Relaxed structures from a DFT study of a W vacancy near the interface of h-BN on monolayer WSe2

They can include metastable forms and reference structures, such as a clean host or a free molecule. Learned potentials proposed many of the starting structures, and made any amorphous part.

A periodic cell (B84N84Se32W15, charge -4), relaxed in r2SCAN+rVV10:
215
Lattice="13.1978 0 0 0 11.4296 0 0 0 16.7688" pbc="T T T"
Se 0.93 1.171 1.546
Se 10.877 1.167 1.546
Se 12.53 4.014 1.544
Se 7.63 1.155 1.574
Se 2.693 3.897 1.602
Se 6.012 3.992 1.571
Se 9.266 4.024 1.573
Se 1.026 6.779 1.559
Se 4.333 6.771 1.567
Se 7.624 6.882 1.577
Se 10.919 6.877 1.568
Se 2.689 9.594 1.563
Se 5.939 9.739 1.61
Se 9.278 9.727 1.577
Se 12.624 9.724 1.586
Se 4.296 1.106 1.738
W 9.273 0.218 3.238
W 12.517 0.241 3.212
W 0.936 3.04 3.217
W 10.906 3.06 3.229
W 2.676 5.827 3.233
W 6.004 5.878 3.241
W 9.277 5.929 3.237
W 12.55 5.884 3.231
W 1.061 8.667 3.218
W 4.315 8.659 3.228
W 7.624 8.78 3.241
W 10.942 8.778 3.229
W 6.026 0.235 3.273
W 4.418 3.036 3.269
W 7.645 3.055 3.251
Se 1.009 1.135 4.79
Se 2.691 9.659 4.813
Se 7.664 1.158 4.933
Se 10.904 1.164 4.907
Se 2.665 3.906 4.875
Se 6.027 4.014 4.935
Se 9.283 4.027 4.905
Se 12.542 4.005 4.907
Se 1.026 6.794 4.896
Se 4.324 6.78 4.901
Se 7.63 6.881 4.902
Se 10.927 6.88 4.895
Se 5.935 9.715 4.884
Se 9.289 9.726 4.896
Se 12.633 9.733 4.856
Se 4.431 1.187 4.972
B 2.69 0.209 8.335
B 0.336 1.026 8.297
B 6.932 1.027 8.35
N 1.749 1.298 8.343
B 4.576 1.839 8.317
B 11.175 1.841 8.333
N 12.588 2.115 8.328
B 2.219 2.657 8.317
N 3.633 2.93 8.334
B 13.059 3.474 8.329
N 1.275 3.746 8.336
B 4.103 4.289 8.335
B 10.703 4.291 8.346
B 1.747 5.106 8.332
N 3.161 5.379 8.34
B 3.632 6.741 8.327
B 10.233 6.741 8.34
B 1.276 7.556 8.323
B 7.874 7.556 8.341
N 2.689 7.827 8.327
N 9.289 7.829 8.345
B 5.516 8.374 8.331
B 12.118 8.373 8.327
N 0.334 8.645 8.327
N 6.933 8.645 8.346
B 3.159 9.19 8.301
B 9.759 9.191 8.335
N 4.574 9.461 8.329
N 11.174 9.461 8.335
B 0.806 10.007 8.307
B 7.402 10.007 8.34
N 2.217 10.279 8.343
B 5.045 10.823 8.329
B 11.647 10.823 8.323
N 6.461 11.095 8.349
N 13.059 11.095 8.316
B 9.289 0.21 8.369
N 4.103 0.479 8.367
N 10.703 0.48 8.37
N 8.348 1.298 8.391
N 5.991 2.115 8.362
B 8.818 2.658 8.355
N 10.232 2.931 8.354
B 6.459 3.474 8.352
N 7.875 3.747 8.364
N 5.516 4.564 8.38
N 12.116 4.564 8.376
B 8.345 5.107 8.351
N 9.76 5.381 8.354
B 5.988 5.924 8.367
B 12.589 5.924 8.363
N 0.804 6.194 8.371
N 7.403 6.195 8.379
N 5.048 7.013 8.367
N 11.647 7.013 8.369
N 8.816 10.279 8.374
N 2.683 0.214 11.62
N 9.282 0.214 11.623
B 4.097 0.486 11.625
B 10.697 0.486 11.619
N 0.327 1.03 11.615
N 6.925 1.03 11.629
B 1.741 1.302 11.618
B 8.339 1.302 11.626
N 4.569 1.847 11.628
N 11.168 1.847 11.617
B 5.982 2.119 11.629
B 12.582 2.119 11.616
N 2.212 2.663 11.619
N 8.811 2.663 11.625
B 3.626 2.935 11.624
B 10.225 2.935 11.62
N 6.454 3.48 11.629
N 13.053 3.48 11.615
B 1.27 3.752 11.616
B 7.868 3.751 11.626
N 4.098 4.296 11.624
N 10.696 4.296 11.618
B 5.511 4.568 11.626
B 12.111 4.568 11.616
N 1.741 5.112 11.617
N 8.34 5.112 11.624
B 3.155 5.385 11.62
B 9.754 5.384 11.62
N 5.983 5.929 11.625
N 12.582 5.929 11.614
B 0.799 6.201 11.615
B 7.397 6.201 11.625
N 3.626 6.745 11.62
N 10.225 6.745 11.619
B 5.04 7.018 11.623
B 11.639 7.017 11.616
N 1.27 7.562 11.614
N 7.868 7.562 11.624
B 2.684 7.834 11.618
B 9.282 7.834 11.621
N 5.512 8.378 11.624
N 12.111 8.378 11.615
B 0.327 8.65 11.614
B 6.925 8.65 11.625
N 3.155 9.194 11.619
N 9.754 9.194 11.62
B 4.568 9.467 11.623
B 11.168 9.467 11.617
N 0.798 10.011 11.615
N 7.397 10.011 11.626
B 2.212 10.283 11.618
B 8.811 10.283 11.623
N 5.04 10.827 11.627
N 11.639 10.827 11.616
B 6.454 11.099 11.628
B 13.054 11.1 11.615
B 2.681 0.211 14.908
B 9.281 0.211 14.877
N 4.096 0.481 14.9
N 10.695 0.482 14.862
B 0.327 1.029 14.929
B 6.924 1.028 14.92
N 1.741 1.3 14.884
N 8.339 1.3 14.87
B 4.566 1.841 14.94
B 11.168 1.843 14.895
N 5.982 2.116 14.92
N 12.579 2.117 14.889
B 2.21 2.658 14.919
B 8.81 2.66 14.899
N 3.625 2.931 14.916
N 10.224 2.933 14.884
B 6.45 3.476 14.916
B 13.05 3.476 14.896
N 1.266 3.748 14.896
N 7.866 3.748 14.895
B 4.094 4.292 14.916
B 10.695 4.293 14.889
N 5.508 4.566 14.88
N 12.107 4.566 14.851
B 1.738 5.108 14.899
B 8.337 5.109 14.899
N 3.152 5.381 14.899
N 9.752 5.382 14.886
B 5.979 5.926 14.886
B 12.581 5.925 14.864
N 0.796 6.196 14.854
N 7.394 6.197 14.871
B 3.623 6.743 14.909
B 10.225 6.743 14.897
N 5.039 7.015 14.877
N 11.638 7.015 14.86
B 1.268 7.557 14.901
B 7.866 7.558 14.906
N 2.681 7.829 14.898
N 9.28 7.831 14.896
B 5.508 8.376 14.918
B 12.11 8.375 14.9
N 0.325 8.646 14.896
N 6.924 8.647 14.905
B 3.15 9.191 14.939
B 9.752 9.193 14.903
N 4.566 9.463 14.921
N 11.165 9.463 14.894
B 0.797 10.009 14.917
B 7.394 10.009 14.914
N 2.209 10.281 14.889
N 8.808 10.281 14.872
B 5.036 10.824 14.933
B 11.639 10.825 14.904
N 6.452 11.097 14.914
N 13.051 11.097 14.906

A periodic cell (B84N84Se32W15, charge -3, net moment 1 μB), relaxed in r2SCAN+rVV10:
215
Lattice="13.1978 0 0 0 11.4296 0 0 0 16.7688" pbc="T T T"
Se 7.656 1.235 1.538
Se 4.418 1.273 1.501
Se 6.006 4.095 1.543
Se 10.907 1.216 1.594
Se 2.624 3.97 1.611
Se 9.259 4.091 1.573
Se 12.515 4.074 1.566
Se 4.281 6.845 1.563
Se 0.989 6.89 1.593
Se 10.888 6.939 1.586
Se 7.591 6.954 1.573
Se 5.871 9.794 1.608
Se 9.24 9.792 1.581
Se 12.559 9.781 1.599
Se 1.017 1.178 1.684
Se 2.645 9.752 1.651
W 6.006 0.341 3.202
W 9.244 0.277 3.241
W 4.404 3.111 3.208
W 7.623 3.124 3.227
W 2.644 5.908 3.244
W 5.964 5.963 3.236
W 9.234 5.992 3.242
W 12.522 5.952 3.249
W 4.221 8.715 3.245
W 7.577 8.848 3.235
W 12.522 0.242 3.276
W 0.886 3.073 3.259
W 10.889 3.135 3.251
W 0.975 8.785 3.267
W 10.89 8.841 3.252
Se 4.29 1.199 4.769
Se 5.872 9.817 4.846
Se 0.927 1.219 4.945
Se 7.617 1.231 4.912
Se 10.873 1.222 4.916
Se 2.651 3.96 4.862
Se 5.989 4.073 4.906
Se 9.241 4.088 4.907
Se 12.506 4.08 4.939
Se 4.288 6.839 4.92
Se 0.991 6.869 4.911
Se 10.879 6.934 4.908
Se 7.583 6.956 4.903
Se 2.641 9.694 4.915
Se 9.225 9.793 4.904
Se 12.545 9.768 4.928
B 0.336 1.009 8.338
B 6.933 1.008 8.335
B 4.576 1.822 8.316
N 5.991 2.097 8.332
B 2.22 2.639 8.338
N 3.634 2.912 8.335
B 6.46 3.457 8.338
B 4.104 4.272 8.338
N 3.162 5.362 8.349
B 3.633 6.723 8.343
B 7.875 7.539 8.343
B 5.518 8.356 8.335
N 6.934 8.628 8.341
B 3.16 9.173 8.326
N 4.576 9.444 8.333
B 0.807 9.99 8.347
B 7.404 9.989 8.34
B 5.046 10.805 8.323
N 6.462 11.078 8.337
B 2.691 0.191 8.354
B 9.291 0.192 8.374
N 4.105 0.462 8.351
N 10.704 0.463 8.384
N 1.75 1.28 8.374
N 8.349 1.28 8.376
B 11.177 1.824 8.359
N 12.588 2.097 8.368
B 8.819 2.64 8.351
N 10.233 2.913 8.362
B 13.06 3.456 8.362
N 1.276 3.729 8.355
N 7.875 3.729 8.351
B 10.705 4.274 8.364
N 5.518 4.546 8.369
N 12.117 4.547 8.399
B 1.748 5.089 8.351
B 8.347 5.09 8.35
N 9.761 5.363 8.362
B 5.989 5.906 8.363
B 12.59 5.906 8.385
N 0.805 6.177 8.388
N 7.404 6.177 8.371
B 10.234 6.724 8.355
N 5.049 6.995 8.369
N 11.648 6.995 8.386
B 1.278 7.538 8.351
N 2.691 7.81 8.351
N 9.29 7.812 8.353
B 12.12 8.356 8.355
N 0.335 8.627 8.356
B 9.761 9.173 8.353
N 11.175 9.444 8.36
N 2.219 10.262 8.374
N 8.818 10.261 8.38
B 11.648 10.805 8.354
N 13.061 11.078 8.354
N 2.693 0.194 11.627
N 9.292 0.194 11.625
B 4.107 0.467 11.622
B 10.707 0.466 11.63
N 0.337 1.011 11.634
N 6.935 1.011 11.617
B 1.751 1.283 11.63
B 8.349 1.283 11.621
N 4.579 1.827 11.618
N 11.178 1.827 11.631
B 5.992 2.099 11.617
B 12.592 2.099 11.633
N 2.222 2.644 11.628
N 8.821 2.644 11.622
B 3.636 2.915 11.623
B 10.235 2.915 11.628
N 6.464 3.46 11.617
N 13.063 3.46 11.633
B 1.28 3.732 11.631
B 7.878 3.732 11.62
N 4.107 4.276 11.622
N 10.706 4.276 11.63
B 5.521 4.548 11.62
B 12.121 4.548 11.632
N 1.751 5.093 11.63
N 8.35 5.093 11.622
B 3.165 5.365 11.626
B 9.764 5.365 11.627
N 5.993 5.909 11.62
N 12.592 5.909 11.633
B 0.808 6.182 11.632
B 7.407 6.181 11.621
N 3.636 6.726 11.626
N 10.235 6.726 11.629
B 5.05 6.998 11.622
B 11.649 6.998 11.632
N 1.28 7.542 11.633
N 7.878 7.542 11.623
B 2.694 7.814 11.629
B 9.292 7.814 11.626
N 5.522 8.358 11.622
N 12.12 8.358 11.633
B 0.337 8.631 11.633
B 6.935 8.631 11.621
N 3.165 9.175 11.627
N 9.764 9.175 11.627
B 4.579 9.447 11.623
B 11.178 9.447 11.631
N 0.808 9.991 11.633
N 7.407 9.991 11.621
B 2.222 10.264 11.629
B 8.821 10.263 11.624
N 5.05 10.807 11.62
N 11.649 10.807 11.633
B 6.464 11.08 11.619
B 13.064 11.08 11.633
B 2.7 0.19 14.9
B 9.299 0.191 14.875
N 4.113 0.461 14.877
N 10.713 0.461 14.881
B 0.345 1.008 14.935
B 6.942 1.008 14.888
N 1.758 1.279 14.896
N 8.357 1.279 14.857
B 4.585 1.821 14.915
B 11.185 1.822 14.911
N 6 2.096 14.879
N 12.597 2.096 14.914
B 2.229 2.638 14.919
B 8.828 2.639 14.89
N 3.643 2.911 14.904
N 10.242 2.912 14.896
B 6.469 3.455 14.886
B 13.069 3.455 14.91
N 1.285 3.728 14.907
N 7.884 3.728 14.883
B 4.113 4.271 14.901
B 10.713 4.273 14.898
N 5.526 4.545 14.861
N 12.126 4.545 14.871
B 1.756 5.088 14.91
B 8.355 5.089 14.893
N 3.171 5.361 14.902
N 9.77 5.362 14.892
B 5.998 5.905 14.876
B 12.598 5.905 14.884
N 0.814 6.176 14.881
N 7.413 6.176 14.87
B 3.642 6.722 14.911
B 10.242 6.722 14.903
N 5.057 6.994 14.878
N 11.656 6.994 14.88
B 1.286 7.537 14.919
B 7.884 7.538 14.902
N 2.699 7.809 14.914
N 9.298 7.811 14.901
B 5.526 8.355 14.908
B 12.128 8.355 14.915
N 0.343 8.626 14.917
N 6.942 8.627 14.9
B 3.169 9.172 14.927
B 9.769 9.172 14.904
N 4.584 9.442 14.909
N 11.183 9.443 14.908
B 0.815 9.988 14.926
B 7.412 9.989 14.899
N 2.227 10.26 14.89
N 8.826 10.26 14.868
B 5.054 10.804 14.908
B 11.657 10.804 14.918
N 6.47 11.077 14.893
N 13.069 11.076 14.922

A periodic cell (B84N84Se32W15, charge -3, net moment 1 μB), relaxed in r2SCAN+rVV10:
215
Lattice="13.1978 0 0 0 11.4296 0 0 0 16.7688" pbc="T T T"
Se 0.984 1.227 1.548
Se 10.906 1.229 1.545
Se 4.384 1.213 1.559
Se 7.67 1.215 1.551
Se 2.705 4.015 1.558
Se 6.025 4.056 1.563
Se 9.297 4.091 1.563
Se 12.574 4.064 1.562
Se 1.05 6.856 1.569
Se 4.355 6.853 1.573
Se 7.649 6.944 1.574
Se 10.952 6.942 1.573
Se 5.949 9.789 1.616
Se 9.31 9.782 1.576
Se 12.674 9.8 1.626
Se 2.71 9.745 1.694
W 6.027 0.323 3.228
W 9.297 0.267 3.234
W 12.556 0.354 3.226
W 1.032 3.11 3.211
W 4.371 3.099 3.215
W 7.671 3.108 3.228
W 10.923 3.113 3.227
W 2.7 5.9 3.241
W 6.027 5.942 3.236
W 12.577 5.948 3.236
W 9.302 5.99 3.235
W 7.652 8.841 3.241
W 10.964 8.839 3.24
W 1.113 8.706 3.264
W 4.332 8.711 3.267
Se 1.048 1.178 4.815
Se 4.334 1.174 4.825
Se 7.666 1.218 4.909
Se 10.912 1.231 4.913
Se 2.702 3.99 4.888
Se 6.017 4.039 4.892
Se 12.585 4.045 4.89
Se 9.297 4.085 4.898
Se 1.043 6.827 4.923
Se 4.362 6.822 4.92
Se 7.65 6.938 4.901
Se 10.951 6.936 4.902
Se 5.964 9.802 4.875
Se 9.311 9.787 4.901
Se 12.661 9.812 4.861
Se 2.713 9.613 4.963
B 2.676 0.189 8.347
B 0.322 1.007 8.319
B 6.919 1.007 8.338
B 4.562 1.82 8.316
B 11.162 1.822 8.336
N 5.977 2.095 8.337
N 12.574 2.095 8.335
B 2.206 2.637 8.326
B 8.804 2.639 8.343
N 3.62 2.911 8.331
N 10.219 2.911 8.346
B 6.446 3.455 8.336
B 13.046 3.455 8.336
N 1.262 3.727 8.34
N 7.861 3.728 8.345
B 4.09 4.271 8.336
B 10.69 4.272 8.345
B 1.733 5.087 8.345
B 8.332 5.088 8.343
N 3.147 5.36 8.35
B 3.619 6.722 8.349
B 10.219 6.722 8.346
B 1.264 7.537 8.349
B 7.861 7.537 8.342
N 9.275 7.81 8.346
B 5.503 8.355 8.342
B 12.105 8.354 8.343
N 0.32 8.626 8.346
N 6.919 8.626 8.346
B 3.146 9.171 8.327
B 9.746 9.171 8.342
N 4.561 9.442 8.34
N 11.161 9.442 8.342
B 0.793 9.988 8.334
B 7.389 9.988 8.342
B 5.032 10.803 8.33
B 11.634 10.803 8.334
N 6.447 11.076 8.343
N 13.046 11.076 8.335
B 9.276 0.19 8.364
N 4.09 0.46 8.355
N 10.69 0.461 8.365
N 1.735 1.279 8.356
N 8.334 1.279 8.374
N 5.503 4.545 8.368
N 12.103 4.545 8.374
N 9.747 5.362 8.35
B 5.975 5.904 8.365
B 12.575 5.904 8.371
N 0.791 6.175 8.381
N 7.39 6.176 8.37
N 5.034 6.994 8.377
N 11.633 6.994 8.377
N 2.676 7.808 8.357
N 2.204 10.26 8.368
N 8.803 10.26 8.372
N 2.675 0.196 11.62
N 9.274 0.196 11.617
B 4.089 0.468 11.619
B 10.688 0.468 11.617
N 0.319 1.012 11.617
N 6.917 1.012 11.617
B 1.733 1.284 11.618
B 8.331 1.284 11.616
N 4.561 1.829 11.617
N 11.16 1.829 11.615
B 5.974 2.101 11.617
B 12.574 2.101 11.616
N 2.204 2.645 11.617
N 8.803 2.645 11.615
B 3.618 2.917 11.617
B 10.217 2.917 11.615
N 6.446 3.462 11.616
N 13.045 3.462 11.616
B 1.262 3.734 11.618
B 7.86 3.734 11.616
N 4.09 4.278 11.619
N 10.688 4.278 11.616
B 5.503 4.55 11.619
B 12.103 4.55 11.617
N 1.733 5.094 11.621
N 8.332 5.094 11.618
B 3.147 5.367 11.622
B 9.746 5.366 11.618
N 5.975 5.911 11.621
N 12.574 5.911 11.62
B 0.79 6.183 11.622
B 7.389 6.183 11.62
N 3.618 6.727 11.625
N 10.217 6.727 11.62
B 5.032 7 11.623
B 11.632 6.999 11.621
N 1.262 7.544 11.625
N 7.86 7.544 11.621
B 2.676 7.816 11.625
B 9.274 7.816 11.621
N 5.504 8.36 11.624
N 12.103 8.36 11.623
B 0.319 8.633 11.624
B 6.917 8.632 11.622
N 3.147 9.176 11.626
N 9.746 9.176 11.621
B 4.561 9.449 11.624
B 11.16 9.449 11.621
N 0.79 9.993 11.623
N 7.389 9.993 11.62
B 2.204 10.265 11.623
B 8.803 10.265 11.619
N 5.032 10.809 11.621
N 11.631 10.809 11.619
B 6.446 11.081 11.619
B 13.046 11.082 11.62
B 2.68 0.196 14.892
B 9.279 0.196 14.869
N 4.093 0.466 14.877
N 10.693 0.467 14.866
B 0.325 1.014 14.914
B 6.922 1.013 14.893
N 1.739 1.284 14.871
N 8.337 1.284 14.855
B 4.565 1.826 14.914
B 11.166 1.828 14.889
N 5.98 2.101 14.887
N 12.577 2.101 14.884
B 2.209 2.643 14.901
B 8.808 2.645 14.884
N 3.623 2.916 14.897
N 10.222 2.917 14.88
B 6.449 3.461 14.891
B 13.049 3.46 14.89
N 1.265 3.733 14.89
N 7.864 3.733 14.884
B 4.093 4.276 14.898
B 10.693 4.278 14.883
N 5.507 4.55 14.866
N 12.106 4.551 14.855
B 1.736 5.093 14.897
B 8.335 5.094 14.891
N 3.151 5.366 14.895
N 9.75 5.367 14.884
B 5.978 5.91 14.877
B 12.579 5.91 14.87
N 0.794 6.181 14.869
N 7.393 6.182 14.871
B 3.622 6.727 14.907
B 10.223 6.728 14.894
N 5.037 6.999 14.876
N 11.636 6.999 14.867
B 1.266 7.542 14.911
B 7.864 7.543 14.902
N 2.679 7.814 14.913
N 9.279 7.816 14.897
B 5.507 8.36 14.91
B 12.108 8.36 14.905
N 0.323 8.631 14.908
N 6.922 8.632 14.902
B 3.149 9.177 14.929
B 9.75 9.177 14.901
N 4.565 9.448 14.914
N 11.164 9.448 14.902
B 0.795 9.994 14.919
B 7.393 9.994 14.902
N 2.207 10.265 14.892
N 8.807 10.265 14.869
B 5.035 10.809 14.912
B 11.637 10.809 14.905
N 6.451 11.082 14.897
N 13.05 11.082 14.907

A periodic cell (B84N84Se32W15, charge -2), relaxed in r2SCAN+rVV10:
215
Lattice="13.1978 0 0 0 11.4296 0 0 0 16.7688" pbc="T T T"
Se 10.97 1.227 1.547
Se 1.046 1.212 1.578
Se 7.726 1.193 1.581
Se 2.799 3.978 1.584
Se 6.105 4.043 1.573
Se 12.66 4.046 1.581
Se 9.375 4.075 1.569
Se 1.147 6.817 1.553
Se 4.452 6.858 1.581
Se 7.749 6.925 1.579
Se 11.048 6.929 1.568
Se 2.8 9.658 1.571
Se 6.088 9.763 1.573
Se 9.418 9.773 1.574
Se 12.783 9.805 1.633
Se 4.394 1.147 1.65
W 6.082 0.241 3.248
W 9.383 0.25 3.239
W 12.626 0.374 3.234
W 4.485 3.046 3.248
W 1.117 3.102 3.241
W 7.747 3.106 3.242
W 10.995 3.101 3.238
W 2.793 5.888 3.238
W 6.114 5.94 3.24
W 12.671 5.944 3.237
W 9.401 5.974 3.238
W 1.259 8.683 3.232
W 4.486 8.769 3.234
W 7.757 8.834 3.239
W 11.068 8.825 3.236
Se 12.786 9.806 4.835
Se 1.05 1.215 4.893
Se 4.431 1.168 4.886
Se 7.734 1.193 4.904
Se 10.976 1.225 4.927
Se 2.795 3.984 4.9
Se 6.11 4.05 4.913
Se 12.659 4.049 4.895
Se 9.378 4.077 4.91
Se 1.147 6.823 4.918
Se 4.449 6.863 4.894
Se 7.751 6.926 4.899
Se 11.05 6.931 4.906
Se 2.799 9.685 4.869
Se 6.087 9.757 4.906
Se 9.421 9.773 4.902
B 0.299 1.011 8.337
B 4.539 1.825 8.338
N 12.551 2.099 8.349
B 2.183 2.642 8.344
N 3.597 2.915 8.346
B 13.023 3.459 8.347
N 1.239 3.731 8.345
B 4.067 4.275 8.347
B 1.71 5.092 8.346
N 3.124 5.365 8.347
B 3.596 6.726 8.347
B 1.24 7.541 8.344
B 7.838 7.541 8.348
N 2.653 7.813 8.343
N 9.252 7.814 8.348
B 5.48 8.359 8.347
B 12.082 8.358 8.346
N 0.297 8.63 8.342
N 6.896 8.63 8.349
B 3.123 9.175 8.329
B 9.723 9.176 8.345
N 4.539 9.446 8.34
N 11.138 9.447 8.342
B 0.769 9.992 8.335
B 7.366 9.992 8.349
B 5.009 10.808 8.342
B 11.61 10.808 8.34
N 13.023 11.08 8.339
B 2.653 0.194 8.36
B 9.252 0.195 8.371
N 4.067 0.465 8.37
N 10.666 0.465 8.369
B 6.896 1.011 8.354
N 1.712 1.283 8.372
N 8.311 1.283 8.384
B 11.139 1.826 8.35
N 5.954 2.099 8.353
B 8.781 2.643 8.357
N 10.195 2.915 8.356
B 6.423 3.459 8.35
N 7.838 3.732 8.353
B 10.666 4.276 8.354
N 5.48 4.549 8.372
N 12.079 4.549 8.374
B 8.309 5.092 8.351
N 9.723 5.366 8.355
B 5.952 5.909 8.369
B 12.552 5.909 8.373
N 0.767 6.18 8.372
N 7.366 6.18 8.37
B 10.196 6.726 8.354
N 5.011 6.998 8.375
N 11.61 6.998 8.38
N 2.181 10.264 8.36
N 8.78 10.264 8.371
N 6.424 11.08 8.351
N 2.65 0.198 11.624
N 9.249 0.198 11.624
B 4.064 0.47 11.624
B 10.663 0.47 11.623
N 0.293 1.014 11.623
N 6.892 1.014 11.625
B 1.708 1.286 11.623
B 8.306 1.286 11.625
N 4.535 1.831 11.626
N 11.134 1.831 11.623
B 5.949 2.103 11.626
B 12.549 2.103 11.623
N 2.179 2.647 11.624
N 8.777 2.647 11.625
B 3.593 2.919 11.625
B 10.192 2.919 11.624
N 6.421 3.463 11.626
N 13.02 3.463 11.623
B 1.236 3.736 11.623
B 7.835 3.736 11.625
N 4.064 4.28 11.625
N 10.663 4.28 11.623
B 5.478 4.552 11.625
B 12.077 4.552 11.622
N 1.708 5.096 11.623
N 8.306 5.096 11.624
B 3.122 5.369 11.623
B 9.72 5.368 11.623
N 5.95 5.913 11.624
N 12.549 5.913 11.622
B 0.765 6.185 11.622
B 7.363 6.185 11.624
N 3.593 6.729 11.623
N 10.191 6.729 11.622
B 5.007 7.001 11.623
B 11.606 7.001 11.622
N 1.236 7.546 11.622
N 7.835 7.546 11.623
B 2.65 7.818 11.622
B 9.249 7.818 11.623
N 5.478 8.362 11.623
N 12.077 8.362 11.622
B 0.294 8.634 11.622
B 6.892 8.634 11.623
N 3.122 9.178 11.623
N 9.72 9.178 11.623
B 4.535 9.451 11.623
B 11.135 9.451 11.622
N 0.764 9.995 11.622
N 7.363 9.995 11.624
B 2.179 10.267 11.623
B 8.777 10.267 11.624
N 5.007 10.811 11.624
N 11.606 10.811 11.622
B 6.42 11.083 11.625
B 13.02 11.083 11.622
B 2.652 0.193 14.888
B 9.251 0.194 14.877
N 4.066 0.464 14.884
N 10.665 0.465 14.877
B 0.298 1.011 14.908
B 6.894 1.011 14.9
N 1.711 1.282 14.874
N 8.31 1.282 14.868
B 4.537 1.824 14.915
B 11.138 1.826 14.896
N 5.952 2.099 14.905
N 12.55 2.099 14.896
B 2.181 2.641 14.905
B 8.78 2.642 14.894
N 3.595 2.914 14.906
N 10.194 2.915 14.892
B 6.422 3.459 14.904
B 13.022 3.458 14.899
N 1.238 3.731 14.902
N 7.837 3.731 14.899
B 4.066 4.274 14.904
B 10.665 4.276 14.892
N 5.479 4.548 14.88
N 12.078 4.548 14.871
B 1.709 5.091 14.9
B 8.308 5.092 14.898
N 3.123 5.364 14.901
N 9.723 5.365 14.892
B 5.951 5.908 14.88
B 12.551 5.908 14.871
N 0.766 6.179 14.87
N 7.365 6.18 14.878
B 3.595 6.725 14.898
B 10.195 6.726 14.891
N 5.01 6.997 14.871
N 11.609 6.997 14.864
B 1.239 7.54 14.898
B 7.837 7.541 14.899
N 2.652 7.812 14.898
N 9.251 7.814 14.898
B 5.479 8.358 14.9
B 12.081 8.358 14.897
N 0.296 8.629 14.9
N 6.895 8.629 14.898
B 3.122 9.175 14.916
B 9.722 9.175 14.9
N 4.538 9.446 14.906
N 11.137 9.446 14.902
B 0.768 9.991 14.907
B 7.365 9.991 14.899
N 2.18 10.263 14.883
N 8.779 10.263 14.876
B 5.008 10.807 14.908
B 11.609 10.807 14.903
N 6.423 11.08 14.9
N 13.022 11.08 14.904
